Computed values

* AB-type thermal ALD process for Ru on Ru(0001) (A = Ru(acac)2(CO)$_{2}$, B = CH$_{3}$CH$_{2}$OH), doses: 10 Pa for 2 s then 100 Pa for 10 s, with 5 s purges, acac: acetylacetonate: a mean-field microkinetic model on optB88-vdW//rev-vdW-DF2 (worse than guessing on published processes) (remark: this model missed its lab check; the model has no sink for the precursor's carbon, so any that stays limits growth; no growth of Ru, with solid C favoured; that may be false, as this functional puts deposition too far uphill) net growth per cycle (GPC) of Ru at 100 °C 0.00 atoms/nm², net growth per cycle (GPC) of Ru at 200 °C 0.00 atoms/nm², net growth per cycle (GPC) of Ru at 300 °C 0.00 atoms/nm², net growth per cycle (GPC) of Ru at 400 °C 0.00 atoms/nm²